Calculated properties

Compound; Symmetry; Method; Remark; Result; experimental value
Mn2RhCl6; Pnnm; a study of an altermagnet's splitting in HSE06 (with r2SCAN+rVV10's k-mesh correction); -; mean altermagnetic spin-splitting energy calculated with the HSE06 hybrid functional 0.097 eV; -
Bi3O3ClF2; P4/nmm; DFT (PBE); -; enthalpy of formation -1.61 eV per atom; -
EuThB4C4; P4/m; r2SCAN meta-GGA; -; "shear modulus G 125 GPa; Young modulus 304 GPa"; -
MoSeI; F-43m; r2SCAN+rVV10; -; enthalpy of formation -0.60 eV per atom; -
WReCo2Si2; Imm2; r2SCAN meta-GGA; -; bulk modulus 316 GPa; -
Pr2CoCrO6; P21/c; r2SCAN meta-GGA; 4f moments left out; "highest magnetic moment on any atom 2.35 μ_B; magnetization 0.31 T; energetic preference for ferromagnetism over the lowest-lying alternative ordering 26 meV per magnetic atom"; -
double perovskite strontium yttrium ruthenate; -; HSE06 hybrid DFT; -; V/N 13.6 Å3/atom; -
ZrI2; P21/m; HSE06 hybrid DFT; -; "calculated smallest valence-to-conduction band separation at the same k-point 0.85 eV; theoretical density 5.23 g cm⁻³"; ZrI2 (α (β-MoTe2 type), P21/m): band gap 0.1 eV (approximate, electrical)